Computed values

amorphous SiO2 surface bearing 4.1 OH groups per nm², tricarbonyl(cycloheptatriene)molybdenum adsorbed on a full inhibitor layer of (dimethylamino)trimethylsilane (bound by SiMe3(NMe2) + H* → SiC3H9* + C2H7N; 2.8 per nm²), less one molecule per cell,, 1.45 nm² supercell, gas pressure 10 Pa by transition-state theory on optB88-vdW//r2SCAN+rVV10 (remark: not checked against measurements; one patch of a glass that a learned potential made; the slab has a lower form; with estimated vibrations) -> log10 of the equilibrium fractional coverage by the intact molecule, ignoring reactions (250 °C) -5.3